DFT results

Task: estimate the DD-r²SCAN + one-dimensional multiphonon theory with HSE06 coupling result for the point defect Na$_{Hf}$ in monoclinic hafnia in #14 (overall spin moment 1 μB when the defect charge is -2, 0 μB when it is -3) (remark: one charge is never the lowest (negative U); the carrier changes its orbital on the way; the host also self-traps holes; from an extrapolated curve; other routes probably dominate; such values missed their lab check badly, and real capture can be far faster).
Answer: direct non-radiative multiphonon capture cross-section for holes at 300 K, defect initially in charge state -3 1.6e-15 cm²

Task: estimate the DD-r²SCAN + one-dimensional multiphonon theory with HSE06 coupling result for the point defect Ga$_{P}$ in ZB indium(III) phosphide (overall spin moment 3 μB when the defect charge is +1, 2 μB when it is 0) (remark: the same atoms are lower as another defect; the spin is unsure; such values missed their lab check badly, and real capture can be far faster).
Answer: direct non-radiative multiphonon capture cross-section for holes at 300 K, defect initially in charge state 0 6.7e-15 cm²

Q: What does r²SCAN + one-dimensional multiphonon theory with HSE06 coupling give for Te on O's site in monoclinic ZrO2 in P21/c (on the O site with 4 Zr neighbours at a mean 2.21 Å, net spin 1 μB at charge +5 and 0 μB at charge +4, in a metastable form at charge +4) (remark: it has rearranged away from the named sites; one charge is never the lowest (negative U); an unsure charge correction; the host also self-traps holes; the repulsion is overstated; depends on where the coupling is taken; such values missed their lab check badly, and real capture can be far faster)?
A: The direct non-radiative multiphonon capture cross-section for holes at 300 K, defect initially in charge state +4 is 3.5e-22 cm².

Q: What does DD-r²SCAN + one-dimensional multiphonon theory with HSE06 coupling give for Ti on Si's site next to a vacancy of C in 4H-SiC in P63mc (on the hexagonal site of C and the quasi-cubic site of Si, net spin 1 μB at charge +1 and 0 μB at charge 0) (remark: the spin is unsure; a lower electronic state was found; such values missed their lab check badly, and real capture can be far faster)?
A: The direct non-radiative multiphonon capture cross-section for holes at 300 K, defect initially in charge state 0 is 9e-21 cm².

Task: estimate the r²SCAN + one-dimensional multiphonon theory with HSE06 coupling result for Ca on Al's site in alpha-Al2O3 in R-3c (net spin 2 μB at charge +1 and 1 μB at charge 0) (remark: from an extrapolated curve; such values missed their lab check badly, and real capture can be far faster).
Answer: direct non-radiative multiphonon capture cross-section for holes at 300 K, defect initially in charge state 0 4.7e-16 cm²

Task: estimate the r²SCAN + one-dimensional multiphonon theory with HSE06 coupling result for the point defect S$_{O}$ in α-quartz silicon dioxide (overall spin moment 1 μB when the defect charge is +1, 0 μB when it is 0) (remark: such values missed their lab check badly, and real capture can be far faster).
Answer: direct non-radiative multiphonon capture cross-section for holes at 300 K, defect initially in charge state 0 3.7e-16 cm²

Q: What does DD-r²SCAN + one-dimensional multiphonon theory with HSE06 coupling give for the point defect Ge$_{N}$ in wurtzite aluminum nitride in #186 (overall spin moment 2 μB when the defect charge is +3, 3 μB when it is +2) (remark: one charge is never the lowest (negative U); one vibration describes it poorly; from an extrapolated curve; the repulsion is overstated; such values missed their lab check badly, and real capture can be far faster)?
A: The direct non-radiative multiphonon capture cross-section for holes at 300 K, defect initially in charge state +2 is 8.5e-20 cm².

Task: estimate the HISS + one-dimensional multiphonon theory with HSE06 coupling result for Ge on Si's site next to a vacancy of N in β-Si3N4 in P63/m (on the N site with 3 Si neighbours at a mean 1.74 Å, net spin 0 μB at charge +1 and 1 μB at charge 0, in a metastable form at charge 0) (remark: other routes probably dominate; depends on where the coupling is taken; such values missed their lab check badly, and real capture can be far faster).
Answer: direct non-radiative multiphonon capture cross-section for electrons at 300 K, defect initially in charge state +1 9.3e-21 cm²

Q: What does r²SCAN + one-dimensional multiphonon theory with HSE06 coupling give for the point defect V$_{O}$ in zircon-type hafnium orthosilicate (overall spin moment 0 μB when the defect charge is 0, 1 μB when it is -1) (remark: one charge is never the lowest (negative U); the carrier changes its orbital on the way; from an extrapolated curve; near or past the s-wave limit, so it only shows fast capture; depends on where the coupling is taken; such values missed their lab check badly, and real capture can be far faster)?
A: The direct non-radiative multiphonon capture cross-section for electrons at 300 K, defect initially in charge state 0 is 4.3e-16 cm².

Q: What does HISS + one-dimensional multiphonon theory with HSE06 coupling give for N$_{Ge}$–V$_{Ge}$ in α-germanium (overall spin moment 1 μB when the defect charge is -2, 0 μB when it is -3) (remark: the carrier changes its orbital on the way; such values missed their lab check badly, and real capture can be far faster)?
A: The direct non-radiative multiphonon capture cross-section for electrons at 300 K, defect initially in charge state -2 is 1.2e-16 cm².

Q: What does r²SCAN + one-dimensional multiphonon theory with HSE06 coupling give for the point defect Te$_{O}$ in monoclinic gallium(III) oxide (at the O site with 3 Ga neighbors (average distance 1.91 Å), spin moment 1 μB in the +5 charge state and 0 μB in the +4 charge state) (remark: it has rearranged away from the named sites; one charge is never the lowest (negative U); the same atoms are lower as another defect; an unsure charge correction; from an extrapolated curve; other routes probably dominate; such values missed their lab check badly, and real capture can be far faster)?
A: The direct non-radiative multiphonon capture cross-section for electrons at 300 K, defect initially in charge state +5 is 2.3e-20 cm².

Q: What does HISS + one-dimensional multiphonon theory with HSE06 coupling give for the point defect Ru$_{C}$ in carbon in #227 (overall spin moment 1 μB when the defect charge is +1, 0 μB when it is 0) (remark: from an extrapolated curve; other routes probably dominate; such values missed their lab check badly, and real capture can be far faster)?
A: The direct non-radiative multiphonon capture cross-section for holes at 300 K, defect initially in charge state 0 is 2.7e-22 cm².